Simulation summary

According to HSE06, the Mo interstitial (Mo_i) in m-HfO2 (charge -3, spin 1/2, about C1 symmetry, nucleus: Mo with 4 O at 2.10 to 2.23 Å and 6 Hf at 2.55 to 2.75 Å, part of the defect and with the most spin) (remark: transition-metal guests' couplings missed their lab check; this charge is never the stable one; the orbital term is left out, and may be large) has a principal value of A(⁹⁵Mo) smallest in magnitude of -144 MHz, a ⁹⁵Mo hyperfine A-tensor eigenvalue with the middle absolute value of -159 MHz, a ⁹⁵Mo hyperfine A-tensor eigenvalue with the largest absolute value of -207 MHz and a core spin-polarisation contribution to A_iso(⁹⁵Mo) of 5.29 MHz.